Computed values

- interstitial-type O defect near the interface of an orthorhombic HfO2(100) layer on non-crystalline SiO2, depth 0.5 Å in a-SiO2 from interface 1, q = +1: 1 Hf and 1 O neighbours, q = -2: 1 Hf and 1 Si neighbours: r²SCAN (remark: one site in one model; the same calculation in HSE06 missed its lab check) effective correlation energy U for defect charge q = 0 0.19 eV, effective correlation energy U for defect charge q = -1 -0.65 eV
- near-interface N vacancy in Si2N2O/Si(001), 3-coordinated site (all Si) in amorphous Si2N2O, 0.4 Å away from interface 1: r²SCAN (remark: one site in one model; the same calculation in HSE06 missed its lab check) effective correlation energy U for defect charge q = 0 -0.49 eV